Computed values

Task: estimate the r2SCAN result for the (100) surface of La2Pd2AsPO2 (P4mm) (ending in LaPdPO over LaPdAsO and, on the other side, ending in LaPdAsO over LaPdPO).
Answer: mean specific surface energy 0.94 J m⁻² and isotropic part of the mean tensile surface stress 0.9 N/m

Q: What does r2SCAN give for the (350) surface plane of tetragonal BaCu8P4 (I4/m, No. 87) (terminated by BaCu2 (out of BaCu4), with 2 P (out of Cu2P2), 2 Cu (out of Cu2P2), BaCu2 (out of BaCu4) and Cu2P2 beneath and, on the other side, terminated by 2 Cu (out of BaCu4), with 2 P (out of Cu2P2), 2 Cu (out of Cu2P2), 2 Cu (out of BaCu4) and Cu2P2 beneath)?
A: The mean specific surface energy is 1.22 J m⁻² and the isotropic part of the mean tensile surface stress is -0.1 N/m.

Task: estimate the r2SCAN result for the (100) surface plane of monoclinic Mg8Pd2Zn (C2/m, No. 12) (Mg-terminated, with Zn beneath and, on the other side, Mg-terminated, with Mg and MgPd beneath).
Answer: mean specific surface energy 0.91 J m⁻² and isotropic part of the mean tensile surface stress 1.0 N/m

Q: What does r2SCAN give for the (100) surface of TaNi4Pd (F-43m) (ending in Pd over 2 Ni and, on the other side, ending in 2 Ni over Ta)?
A: The mean specific surface energy is 2.65 J m⁻² and the isotropic part of the mean tensile surface stress is 2.6 N/m.

Q: What does r2SCAN give for the (10-10) surface plane of hexagonal Ti3N (P6322, No. 182) (Ti2N-terminated, with Ti2N beneath and, on the other side, terminated by 2 Ti, with Ti2N beneath)?
A: The mean specific surface energy is 2.39 J m⁻² and the isotropic part of the mean tensile surface stress is 1.7 N/m.

Task: estimate the r2SCAN result for the (0001) surface plane of rhombohedral Ti5Si (R32, No. 155) (terminated by 3 Ti, with Ti beneath and, on the other side, Ti-terminated, with Si beneath).
Answer: mean specific surface energy 2.19 J m⁻² and isotropic part of the mean tensile surface stress 2.6 N/m

Task: estimate the r2SCAN result for the (001) surface plane of monoclinic ordered NiGe0.75Si0.25 (Pm, No. 6) (Ge-terminated, with Ni, Ni and Ge beneath and, on the other side, Ge-terminated, with Ni, Ni and Si beneath).
Answer: mean specific surface energy 1.44 J m⁻² and isotropic part of the mean tensile surface stress 1.1 N/m

Q: What does r²SCAN+rVV10 give for the (0001) surface of As4Se3 (R-3m) (ending in As over As and, on the other side, ending in Se over As)?
A: The mean specific surface energy is 0.18 J m⁻², the cleavage energy is 22.8 meV/Å² and the isotropic part of the mean tensile surface stress is 0.8 N/m.

Task: estimate the r2SCAN result for the (001) surface of CaCo2Si2 (I4/mmm) (ending in Si over 2 Co and, on the other side, ending in Ca over Si).
Answer: mean specific surface energy 1.42 J m⁻² and isotropic part of the mean tensile surface stress 0.6 N/m

Q: What does r2SCAN give for the (110) surface plane of monoclinic Nb6O (C2/m, No. 12) (terminated by half a layer of Nb, with O beneath and, on the other side, terminated by half a layer of Nb, with Nb and Nb beneath)?
A: The mean specific surface energy is 2.51 J m⁻² and the isotropic part of the mean tensile surface stress is 1.9 N/m.

Q: What does r2SCAN give for the (010) surface plane of orthorhombic AlSiP3 (Pnma, No. 62) (terminated by half a layer of P, with Al beneath and, on the other side, terminated by half a layer of P, with SiP beneath)?
A: The mean specific surface energy is 1.07 J m⁻² and the isotropic part of the mean tensile surface stress is 1.7 N/m.

Q: What does r2SCAN give for the (110) surface of AgPdRhO4 (Imma) (ending in 2 O over PdRh and, on the other side, ending in Ag over 2 O)?
A: The mean specific surface energy is 1.28 J m⁻² and the isotropic part of the mean tensile surface stress is 0.3 N/m.

Q: What does r2SCAN give for the (001) surface plane of tetragonal LaPdGa6 (P4/mmm, No. 123) (La-terminated, with Ga beneath and, on the other side, Ga-terminated, with 2 Ga beneath)?
A: The mean specific surface energy is 1.17 J m⁻² and the isotropic part of the mean tensile surface stress is 0.0 N/m.

Task: estimate the r2SCAN result for the (101) surface plane of tetragonal Al2GeSe (I-42d, No. 122) (terminated by half a layer of Al, with Ge beneath and, on the other side, terminated by half a layer of Al, with Se beneath).
Answer: mean specific surface energy 0.90 J m⁻², ESS − EV (filled surface states) 0.28 eV, offset of the empty surface band minimum below the bulk CBM 0.25 eV and isotropic part of the mean tensile surface stress 1.1 N/m

Q: What does r2SCAN give for the (11-21) surface plane of hexagonal MnRhAs (P-62m, No. 189) (terminated by 2 As, with 2 Mn beneath and, on the other side, RhAs-terminated, with Mn beneath)?
A: The mean specific surface energy is 1.05 J m⁻² and the isotropic part of the mean tensile surface stress is 1.9 N/m.

Task: estimate the r2SCAN result for the (0001) surface plane of AlB2-type niobium diboride (P6/mmm, No. 191) (Nb-terminated, with 2 B beneath and, on the other side, terminated by 2 B, with Nb beneath).
Answer: mean specific surface energy 2.97 J m⁻² and isotropic part of the mean tensile surface stress 1.5 N/m